Simulation summary

crystal  system  theory  remark  σ_ion (total, electron impact, 70 eV) [Å²]  σ_ion (total, electron impact, 100 eV) [Å²]  σ_ion (total, electron impact, 200 eV) [Å²]  σ_ion (total, electron impact, 500 eV) [Å²]  σ_ion (total, electron impact, 1000 eV) [Å²]
gaseous BeO  name: beryllium monoxide  binary-encounter-Bethe (BEB) theory on Hartree-Fock orbitals with an ωB97M-V threshold  not checked against measurements  4.33  4.19  3.35  1.99  1.21
gaseous AlH3(NEtMe2)  name: (ethyldimethylamine)trihydridoaluminium (DMEAA)  binary-encounter-Bethe (BEB) theory on Hartree-Fock orbitals with an ωB97M-V threshold  not checked against measurements  16.9  16.3  12.7  7.33  4.41
gaseous CoF(CO)  name: carbonylfluorocobalt  binary-encounter-Bethe (BEB) theory on Hartree-Fock orbitals with an ωB97M-V threshold  not checked against measurements; Hartree-Fock's electronic state may differ from DFT's  5.82  6.20  5.74  3.89  2.52
gaseous isoprene  name: 2-methyl-1,3-butadiene  binary-encounter-Bethe (BEB) theory on Hartree-Fock orbitals with an ωB97M-V threshold  not checked against measurements  12.0  11.7  9.24  5.39  3.26
gaseous IrCl2Br2  name: dibromodichloroiridium  binary-encounter-Bethe (BEB) theory on Hartree-Fock orbitals with an ωB97M-V threshold  not checked against measurements; its ionization threshold is unsure; Hartree-Fock's electronic state may differ from DFT's; a ground state's spin is unsure  17.7  17.0  13.3  7.75  4.68
gaseous MgClI  name: chloroiodomagnesium  binary-encounter-Bethe (BEB) theory on Hartree-Fock orbitals with an ωB97M-V threshold  not checked against measurements  11.1  10.1  7.36  4.03  2.37
gaseous MoSF  name: fluorosulfidomolybdenum  binary-encounter-Bethe (BEB) theory on Hartree-Fock orbitals with an ωB97M-V threshold  not checked against measurements; Hartree-Fock's electronic state may differ from DFT's  8.82  8.64  7.01  4.22  2.59
gaseous SbH2(iPr)  name: dihydrido(isopropyl)antimony  binary-encounter-Bethe (BEB) theory on Hartree-Fock orbitals with an ωB97M-V threshold  not checked against measurements  13.6  12.8  9.76  5.54  3.31
gaseous Sn(O2CH)2  name: bis(formato)tin  binary-encounter-Bethe (BEB) theory on Hartree-Fock orbitals with an ωB97M-V threshold  not checked against measurements  11.6  11.8  9.96  6.15  3.81
gaseous NMe2Pr  name: N,N-dimethylpropylamine  binary-encounter-Bethe (BEB) theory on Hartree-Fock orbitals with an ωB97M-V threshold  not checked against measurements  15.9  15.6  12.4  7.26  4.40
gaseous MoCl5(AsH3)  name: (arsine)pentachloromolybdenum  binary-encounter-Bethe (BEB) theory on Hartree-Fock orbitals with an ωB97M-V threshold  not checked against measurements; its ionization threshold is unsure; Hartree-Fock's electronic state may differ from DFT's  23.5  22.6  17.6  10.1  6.10
gaseous ReO2  name: rhenium dioxide  binary-encounter-Bethe (BEB) theory on Hartree-Fock orbitals with an ωB97M-V threshold  not checked against measurements; Hartree-Fock's electronic state may differ from DFT's  6.63  6.76  5.79  3.63  2.26
gaseous GeMe3(OSiH3)  name: trimethyl(siloxy)germane  binary-encounter-Bethe (BEB) theory on Hartree-Fock orbitals with an ωB97M-V threshold  not checked against measurements  17.0  16.5  12.9  7.51  4.53
gaseous SBr  name: sulfur monobromide  binary-encounter-Bethe (BEB) theory on Hartree-Fock orbitals with an ωB97M-V threshold  not checked against measurements  7.38  6.90  5.16  2.88  1.71
gaseous Rh(hfac)(C2H4)2  name: bis(ethylene)(hexafluoroacetylacetonato)rhodium  binary-encounter-Bethe (BEB) theory on Hartree-Fock orbitals with an ωB97M-V threshold  not checked against measurements; Hartree-Fock's electronic state may differ from DFT's  29.0  30.0  26.0  16.5  10.3
gaseous C2H5  name: ethyl radical  binary-encounter-Bethe (BEB) theory on Hartree-Fock orbitals with an ωB97M-V threshold  not checked against measurements  5.76  5.59  4.39  2.55  1.54